First-principles data

Formula; Symmetry; System; Method; Remark; Result
baddeleyite-type hafnium(IV) oxide; -; substitutional Au on the Hf site (AuHf), total magnetic moment 0 μB for q = -3 and 1 μB for q = -4; HISS; "it has rearranged away from the named sites; one charge is never the lowest (negative U); this method missed its lab check"; "trap level Et − Ev (3-/4-) 6.28 eV; trap depth Ec − Et (3-/4-) 0.30 eV"
aqueous conversion of [Al(OH)2(H2O)3]⁺ (trigonal bipyramidal, singlet) to [Al(OH)2(H2O)4]⁺ (octahedral, singlet); -; H₂O(l) used to balance the equation; PBE0-D3(BJ)/SMD//B3LYP-D4 with no outer waters; not checked against measurements; ΔG° at 25 °C 6.5 kJ mol⁻¹
hydroxylated α-Al2O3(0001) surface with 15.3 bridging OH groups per nm²; -; "C atom (bonded to 3 H and Al; one of 2 alike) of intact adsorbed AlMe2F, adsorbate coverage of 0.73 per nm²"; HSE06 ΔSCF on r²SCAN+rVV10 geometries; its lab check passed, but had no case like this; C 1s core-level binding energy (CLBE, from the surface's pre-adsorption vacuum level, aligned to one measured peak) 287.66 eV
Cl-adsorbed Al(110) (θ = 4.4 Cl/nm², initially adsorbate-free surface); -; removal of one surface atom as AlCl(g), 0.90 nm^2 surface supercell; r²SCAN+rVV10; "not checked against measurements; an upper bound"; minimum removal energy over the sites sampled, any ligands coming from the surface 2.51 eV
organosilicate glass (SiCOH) with two methyl groups to three Si (modelled as Si27C18O45H54); -; one HF molecule, at one cell's lowest site, centred 2.61 Å from the nearest atom of the undisturbed glass, closest contact H to O 1.69 Å; r²SCAN on r²SCAN+rVV10 geometries; "not checked against measurements; the glass is a bond-switching model"; E_sol (vs. free gas, < 0 if bound) -0.42 eV
amorphous MoO3 with 4.1 OH per nm² (a model of molybdenum's native oxide); -; reaction O-H* + HfI4 → O-HfI3* + HI, 1.46 nm² cell, gas at 10 Pa; transition-state theory on optB88-vdW//r²SCAN+rVV10; "r2SCAN+rVV10 missed its lab check on sticking probabilities; a structure isn't fully relaxed; includes a rearrangement of the surface; one patch of a glass that a learned potential made"; "log10(net TOF / s⁻¹) at 150 °C, without competing reactions 4.0; log10(net TOF / s⁻¹) at 250 °C, without competing reactions 3.9; log10(net TOF / s⁻¹) at 350 °C, without competing reactions 3.9; log10(net TOF / s⁻¹) at 450 °C, without competing reactions 3.9"
free-standing (112) slab of tetragonal (P42/nmc) ZrO2 with 8 cation layers; -; indexed with a = 3.6 Å, b = 3.6 Å, c = 5.2 Å, coverage of 3 HCl per 37 Å² on each surface; r²SCAN+rVV10; "not checked against measurements; it may have no barrier to the lower form; sensitive to the arrangement of H; only metastable"; "abs. face-to-face vacuum-level offset 0.00 eV; change in ionization potential relative to the bare film (from the bulk VBM, averaged over both surfaces) 2.53 eV"
copper dialuminide; No. 140; free-standing [110] NW (diameter 0.62 nm), Al12Cu6 per period, 18 atoms in total; PBEsol on rescaled r²SCAN geometries; "this method missed its lab check on elements' work functions; run without spin, though it may be magnetic"; work function Φ 4.25 eV